Simulation summary

SevenNet-0 (machine-learned potential) gives Cu3In4Mn [I4/mmm] a bulk modulus of 76 GPa. MS2 predicts that CuPt7Zn [P312] has a calculated bandgap energy of 0.0 eV. HSE gives the (110) surface of O8Sn3Sr2 [C2/m] (16.7 Å film) a calculated lowest direct band-gap energy E_dir of 3.676 eV. GGA-PBEsol gives CaGdMg6 [P-6m2] a lattice parameter a of 6.708 Å, a cell parameter along the c axis of 5.231 Å, a mass density of 2.795 g/cm3, a mean nearest-neighbour distance of 3.234 Å and a mean bond length at the Gd site for 12-fold coordination of 3.313 Å. HSE predicts that a freestanding sheet of FeNbS5 [P21/m] (2 layers) (remark: doubtful: the cells may be in different spin or electronic states, so their differences needn't come from the stated change) has a workfunction of 5.0 eV. r²SCAN gives AuInTi [Cmcm] a bulk modulus of 127 GPa. GGA-PBEsol predicts that UPtGe [Imm2] has a magnetic moment of 0.6 μB/atom. B3PW91 predicts that CdSb2Sr2 [Cmc21] has a calculated bandgap energy of 1.6 eV. vdW-DF-C09 gives a thin (100)-oriented layer of AlCo2Ti (about 9 Å thick (on the ordered crystal's own axes)) (remark: doubtful: the cells may be in different spin or electronic states, so their differences needn't come from the stated change) a workfunction of 4.1 eV. r²SCAN predicts that Ni substituting for Pd (12-fold site) in YPd5Al [P4/mmm] (1 in 20) has a substitution energy of 1.2 eV. r²SCAN predicts that Pb at the In position (PbIn) (site 3 of 3) in Al4In3N8Sc [P3m1] (1 in 9) has a lattice parameter a of 3.316 Å, a cell parameter along the c axis of 21.70 Å, an average distance from the impurity site to the 4 nearest atoms of 2.201 Å and a relative change in volume per atom of 0.786 %. r2SCAN+rVV10 predicts that the (110) surface of Co2SnZr2 [Cmmm] (14.9 Å film) has a workfunction of 3.6 eV. HSE predicts that Sn at the C position (SnC) in CGe6Si3 [I-4m2] (1 in 5) has a substitution energy of -3.2 eV. r²SCAN predicts that a neutral P-site vacancy (VP) (next to 3 Cu) in CuNiP2Sr2 [P-6m2] (24-atom cell) (remark: doubtful) has a D(E) averaged from about 0.4 eV below to about 0.4 eV above E_F of 0.365 states/eV per atom. GGA-PBEsol predicts that BaSr2Cu [R-3m] has a lowest zone-centre optic mode frequency (negative when imaginary) of 25.83 1/cm. r²SCAN gives B at the Si position (BSi) in Cu2Se2SiTe2Zn [C2] (1 in 4) a substitution energy of 1.1 eV. HSEsol predicts that the (100) surface of GaIn4P5 [I-4m2] (6.1 Å film) has an E_vac − E_VBM of 5.6 eV. r2SCAN+rVV10 gives Mn substituting for V (next to 3 Ge and 7 Si) in V2Mo2Ge3Si5 [Amm2] (1 in 6) a substitution energy of 0.9 eV. HSE12s predicts that the (11-20) surface of Cu2P2Th [P-3m1] (5.9 Å film) has a calculated lowest direct band-gap energy E_dir of 0.740 eV. PBEsol+D3(BJ) gives Al8As2BiP5 [Pm] (remark: doubtful: the gap is so narrow that the bands may be crossed or inverted) a calculated bandgap energy of 0.1 eV. LDA predicts that the (110) surface of Al5Cu [Pmmm] (11.2 Å film) has a workfunction of 4.3 eV. r²SCAN predicts that IMg2S2Te5Zn6 [Cm] (far pair) has a calculated gap between the highest occupied and lowest unoccupied levels of 1.389 eV. GGA-PBEsol predicts that Co4Ni3 [P63/m] has a lowest zone-centre optic mode frequency (negative when imaginary) of 165.1 1/cm. r2SCAN+SOC predicts that MgAgCu2 [I4/mmm] has a ΔE_f of 0.0 eV atom⁻¹.